* Al(111) (clean surface), ordered monolayer of the alkyne C20H38 (R-C≡CH → RCC* + ½ H2, R = octadecyl), 3.63 × 10¹⁴ molecules/cm², 1 per cell: rev-vdW-DF2 (remark: this kind of calculation missed its lab check; such changes were mostly too negative; a thicker slab binds a little more weakly) change in work function on coating -1.22 eV
* bare monoclinic HfO2(-111), ordered monolayer of the carboxylic acid C7H5F9O2 (R-COOH → RCOO* + H*, R = 1H,1H,2H,2H-perfluorohexyl, H* on a surface anion), 2.29 molecules per nm², 1 per cell: BEEF-vdW on rev-vdW-DF2 geometries (remark: this kind of calculation missed its lab check; such changes were mostly too negative) change in work function on coating (the step in the vacuum level, with no band bending) -0.30 eV
* clean TiN(100) surface, ordered monolayer of the phosphonic acid C11H25O4P (R-PO(OH)2 → RPO3H* + ½ H2, R = 11-hydroxyundecyl), 4.48 × 10¹⁴ molecules/cm², 2 per cell: optB88-vdW on rev-vdW-DF2 geometries (remark: this kind of calculation missed its lab check; such changes were mostly too negative; noisy by about 0.05 eV) change in work function on coating 0.93 eV
* Pt(111) (clean surface), ordered monolayer of the phosphonic acid C2H7O3P (R-PO(OH)2 → RPO3H* + ½ H2, R = ethyl), 3.75 × 10¹⁴ molecules/cm², 1 per cell: optB88-vdW on rev-vdW-DF2 geometries (remark: this kind of calculation missed its lab check; such changes were mostly too negative; noisy by about 0.05 eV) change in work function on coating -1.72 eV